Calculated properties

## breakdown of HCOOH* into HCO* and OH* on an Ru(0001) surface carrying a preadsorbed O layer of 5.9 atoms per nm², 1.02 nm² surface supercell
r2SCAN+rVV10//rev-vdW-DF2 results
remark: the same calculation in rev-vdW-DF2 missed its lab check on clean surfaces' barriers; the barrier may be too high, as the path starts above the reactants' lowest state
forward activation barrier from the adsorbed reactant: 0.89 eV
activation barrier for the back reaction starting from separately adsorbed products: 0.84 eV
ΔΔE_TS (covered − clean, each vs. gas phase): 0.47 eV

## reaction Ni(CH2CHCH2)(Cp)* → Ni(CH2CCH2)(Cp)* + H* on Ni-terminated δ-Ni2Si(100) (axes b < a < c) precovered with 3.8 Cl per nm², 1.05 nm² surface supercell
optB88-vdW//rev-vdW-DF2 results
remark: the same calculation in rev-vdW-DF2 missed its lab check on clean surfaces' barriers; the layer rearranges into a higher form than its reference, and a lower one may exist
forward activation barrier from the adsorbed reactant: 1.43 eV
apparent activation energy relative to the gas-phase reactant: -0.87 eV
ΔΔE_TS (covered − clean, each vs. gas phase): 0.58 eV

## the reaction RuO4* → RuO3* + O* on Al/Ru-terminated RuAl(110)
optB88-vdW//rev-vdW-DF2 results
remark: the same calculation in rev-vdW-DF2 missed its lab check; it probably has a faster way to split; further bonds break past the saddle
forward activation barrier from the adsorbed reactant: 0.30 eV
apparent activation energy relative to the gas-phase reactant: -6.35 eV

## the reaction CHCHCCH(O)CH2CHCC* → CHCHCCHO* + CH2CHCC* on Rh(100)
r2SCAN+rVV10//rev-vdW-DF2 results
remark: the same calculation in rev-vdW-DF2 missed its lab check
forward activation barrier from the adsorbed reactant: 0.78 eV

## reaction Cu(P(CH3)3)(acac)* → Cu(acac)* + P(CH3)3* on Al-terminated θ-CuAl2(001) precovered with 5.5 CH3 per nm², 1.83 nm² cell, acac: acetylacetonate
r2SCAN+rVV10//rev-vdW-DF2 results
remark: the same calculation in rev-vdW-DF2 missed its lab check on clean surfaces' barriers; the surface itself rearranges; the layer rearranges into a higher form than its reference, and a lower one may exist; it may split as it lands; the saddle has no imaginary mode on a rigid slab; further bonds break past the saddle
forward activation barrier from the adsorbed reactant: 1.43 eV

## the reaction Ir(EtCp)(chd)* → Ir(EtCp)* + chd* on Ir(211) precovered with 7.7 NH per nm², 1.82 nm² cell, chd: 1,3-cyclohexadiene
RPBE//rev-vdW-DF2 results
remark: an adsorbate's ring lies on the surface, and has nearly left its metal; the barrier may be too high, as the path starts above the reactants' lowest state; the reactant is unbound in this method, so this means little
forward activation barrier from the adsorbed reactant: 1.03 eV

## the reaction Cu(cyclo[CCHCHCHCH])* → Cu* + cyclo[CCHCHCHCH]* on Cu(111)
RPBE//rev-vdW-DF2 results
remark: an adsorbate's ring lies on the surface, and has nearly left its metal
forward activation barrier from the adsorbed reactant: 0.62 eV

## Cl transfer from adsorbed Al(CH3CH(CH2)CH3)2Cl to the Al-terminated Ni2Al3(10-11) surface to leave adsorbed Al(CH3CH(CH2)CH3)2
rev-vdW-DF2 results
remark: this method missed its lab check
forward activation barrier from the adsorbed reactant: 0.27 eV
apparent activation energy relative to the gas-phase reactant: -1.71 eV

## the reaction cyclo[CH(SiI3)CHCHCHCH]* → (Cp)* + SiI3* on Si-terminated hexagonal MoSi2(10-11)
RPBE//rev-vdW-DF2 results
forward activation barrier from the adsorbed reactant: 1.29 eV
apparent activation energy relative to the gas-phase reactant: 1.19 eV

## rearrangement of Hf(NH2)F* into Hf(HF)(NH)* on the Hf/N termination of HfN(100)
rev-vdW-DF2 results
remark: this method missed its lab check; the path's real top is probably higher; probably too high; only an estimate, as no saddle converged; a reactant or product has no intact minimum
forward activation barrier from the adsorbed reactant: 2.84 eV

## dissociation SiHCl3* → SiHCl2* + Cl* on the mixed Ni/Si-terminated NiSi(111) surface precovered with 1.9 dmap per nm², 1.54 nm² cell, dmap: 1-dimethylamino-2-propoxide
RPBE//rev-vdW-DF2 results
remark: the layer has a lower arrangement that the search missed; the saddle is mainly another motion than the bond's breaking; the reactant is unbound in this method, so this means little
forward activation barrier from the adsorbed reactant: 1.09 eV

## BF2* dissociation to BF* + F* at the (111) surface of platinum
optB88-vdW//rev-vdW-DF2 results
remark: the same calculation in rev-vdW-DF2 missed its lab check
forward activation barrier from the adsorbed reactant: 1.41 eV

## reaction SiH3N(CH3)2* → SiH2N(CH3)2* + H* on Si-terminated IrSi(011) (axes b < a < c) precovered with 19.1 Ir per nm², 1.57 nm² surface supercell
RPBE//rev-vdW-DF2 results
remark: it may split as it lands; the saddle is mainly another motion than the bond's breaking
forward activation barrier from the adsorbed reactant: 0.13 eV

## SiHCl3* → SiHCl2* + Cl* step on Si-terminated C54-TiSi2(111) at an Cl precoverage of 10.3 nm⁻², 1.36 nm² surface supercell
RPBE//rev-vdW-DF2 results
remark: the surface itself rearranges; the layer rearranges into a lower form than its reference; the layer has a lower arrangement that the search missed; counts from the reactant's rearranged layer; the top may be too high, as its layer is in a higher form than the reactant's; may include a further rebuilding of the surface; the reactant is unbound in this method, so this means little
forward activation barrier from the adsorbed reactant: 3.25 eV

## decomposition of SiHCl3* to SiCl3* + H* over Co/Si-terminated CoSi(100) in the presence of coadsorbed PF3 (4.3 nm⁻²), 1.17 nm² surface supercell
rev-vdW-DF2 results
remark: this method missed its lab check on clean surfaces' barriers; an adsorbed state may be short-lived
forward activation barrier from the adsorbed reactant: 0.17 eV

## reaction TiCpCl3* → TiCl3* + (Cp)* on Al-terminated γ-TiAl(110) precovered with 7.3 CH3 per nm², 1.37 nm² surface supercell
RPBE//rev-vdW-DF2 results
remark: the surface itself rearranges; may include the slab's own magnetism; the layer rearranges into a lower form than its reference; the saddle has no imaginary mode on a rigid slab; the program warned about an electronic state; counts from the reactant's rearranged layer; a lower path may have been missed; DFT didn't follow the whole path; the reactant is unbound in this method, so this means little
forward activation barrier from the adsorbed reactant: 1.86 eV

## TaSi2(10-12) surface reaction SiH3Cl* → SiH3* + Cl* (Si-terminated slab, 11.8 at./nm² of preadsorbed Si), 1.53 nm² surface supercell
RPBE//rev-vdW-DF2 results
remark: the reactant is unbound in this method, so this means little
forward activation barrier from the adsorbed reactant: 0.54 eV

## dissociation of adsorbed H2 into 2 adsorbed H atoms on Mo(321) at a Br precoverage of 7.2 nm⁻², 1.11 nm² surface supercell
rev-vdW-DF2 results
remark: this method missed its lab check on clean surfaces' barriers
forward activation barrier from the adsorbed reactant: 0.10 eV
activation barrier for the back reaction starting from separately adsorbed products: 1.37 eV
apparent activation energy relative to the gas-phase reactant: -0.11 eV
ΔΔE_TS (covered − clean, each vs. gas phase): 0.29 eV

## reaction Co(iPr-amd)2* → Co(iPr-amd)* + iPr-amd* on Si-terminated CoSi2(111), iPr-amd: N,N'-diisopropylacetamidinate
rev-vdW-DF2 results
remark: this method missed its lab check
forward activation barrier from the adsorbed reactant: 0.41 eV
apparent activation energy relative to the gas-phase reactant: -2.23 eV

## AlF3* → AlF2* + F* step on Al-terminated D0₂₃-ZrAl3(110)
r2SCAN+rVV10//rev-vdW-DF2 results
remark: the same calculation in rev-vdW-DF2 missed its lab check
forward activation barrier from the adsorbed reactant: 0.64 eV
apparent activation energy relative to the gas-phase reactant: -1.92 eV

## Ta(CH3)3Cl2* dissociation to Ta(CH2)(CH3)2Cl2* + H* on the (110) face of Al-terminated Al3Ta carrying 7.2 CH3 per nm², 1.4 nm² surface supercell
optB88-vdW//rev-vdW-DF2 results
remark: the same calculation in rev-vdW-DF2 missed its lab check on clean surfaces' barriers; the layer has a lower arrangement that the search missed; a lower path may have been missed
forward activation barrier from the adsorbed reactant: 1.82 eV
apparent activation energy relative to the gas-phase reactant: 1.33 eV

## cyclo[CH(SiCl3)CHCHCHCH]* → cyclo[CH(SiCl2)CHCHCHCH]* + Cl* on the Si-terminated HfSi(210) surface (b < c < a setting)
optB88-vdW//rev-vdW-DF2 results
remark: the same calculation in rev-vdW-DF2 missed its lab check
forward activation barrier from the adsorbed reactant: 0.43 eV
apparent activation energy relative to the gas-phase reactant: -0.83 eV

## the reaction ScCp3* → Sc(cyclo[CCHCHCHCH])Cp2* + H* on Al/Sc-terminated Al3Sc(111) precovered with 6.9 H per nm², 2.03 nm² cell
rev-vdW-DF2 results
remark: this method missed its lab check on clean surfaces' barriers; the surface itself rearranges; the search may have missed a lower arrangement of the layer; only an estimate, as no saddle converged
forward activation barrier from the adsorbed reactant: 0.61 eV
ΔΔE_TS (covered − clean, each vs. gas phase): 0.08 eV

## reaction AlH3(N(CH3)3)* → AlH2(N(CH3)3)* + H* on Al/Rh-terminated RhAl(110) precovered with 15.8 Rh per nm², 1.01 nm² surface supercell
optB88-vdW//rev-vdW-DF2 results
remark: the same calculation in rev-vdW-DF2 missed its lab check on clean surfaces' barriers; an adsorbed state may be short-lived; it may split as it lands
forward activation barrier from the adsorbed reactant: 0.05 eV

## Ni(CH2CHCH2)2* → Ni(CH2CHCH2)(CH2CCH2)* + H* on Cl-precovered, Si-terminated NiSi2(111) (7.8 Cl/nm²), 1.15 nm² surface supercell
RPBE//rev-vdW-DF2 results
remark: it may split as it lands; the surface itself rearranges; the layer rearranges into a higher form than its reference, and a lower one may exist
forward activation barrier from the adsorbed reactant: 3.91 eV

## reaction AlH3(N(CH3)3)* → AlH3* + N(CH3)3* on Al/Ni-terminated NiAl(110) precovered with 3.0 (EtCp) per nm², 1.64 nm² surface supercell
r2SCAN+rVV10//rev-vdW-DF2 results
remark: the same calculation in rev-vdW-DF2 missed its lab check on clean surfaces' barriers; the layer rearranges into a higher form than its reference, and a lower one may exist; only an estimate, as no saddle converged
forward activation barrier from the adsorbed reactant: 0.57 eV

## the reaction CH3CH2CH2* → CH3CH2CH* + H* on Si-terminated Mo5Si3(110)
RPBE//rev-vdW-DF2 results
remark: the barrier may be too low, as DFT didn't follow the whole path
forward activation barrier from the adsorbed reactant: 0.83 eV